W6GeSi (space group Pmma)
functional: r2SCAN
shear modulus G: 168 GPa
tensile modulus: 420 GPa

monoclinic Sr3LaAlNb4SiO14 (space group P2_1, #4), interstitial H atom (H_i)
functional: r2SCAN, against HSE06's band edges
defect formation energy of the +1 hydrogen interstitial at the valence band edge with respect to gaseous H2: 1.54 eV

monoclinic NaCa3Mn8O16 (space group Pm, #6)
functional: r2SCAN+U
formation energy per atom: -2.31 eV atom⁻¹

Li2ZrSnS4 (space group P2/c)
functional: r2SCAN+D3
formation energy per atom: -1.40 eV atom⁻¹

orthorhombic W6AlGe (space group Pmma, #51)
functional: r2SCAN
formation energy per atom: -0.01 eV atom⁻¹

hexagonal Mo3OsIr3 (space group P6_3/m, #176)
functional: r2SCAN+rVV10
formation energy per atom: -0.18 eV atom⁻¹

rhombohedral SrZr3C2N2 (space group R-3m, #166)
functional: r2SCAN
average volume per atom: 13.8 A^3/atom

monoclinic NbMoAs2S4 (space group P2_1/m, #11)
functional: r2SCAN
shear modulus G: 24 GPa
tensile modulus: 60 GPa

monoclinic Ti2Pd5(31-2) surface (space group C2/c, #15)
functional: r2SCAN
surface energy σ: 1.82 J m⁻²

orthorhombic vanadium monosulfide (VS) (space group Pmmn, #59)
functional: r2SCAN+rVV10
magnetization M: 0.00 Bohr magnetons per atom

KHf2Zr2N5 (space group R-3m), (0001) surface
functional: r2SCAN+rVV10
vacuum work function: 2.56 eV

trigonal Li32Hf16AsN31 (space group P3m1, #156), neutral N vacancy (V_N)
functional: r2SCAN
ΔM_tot per vacancy: 0.00 μB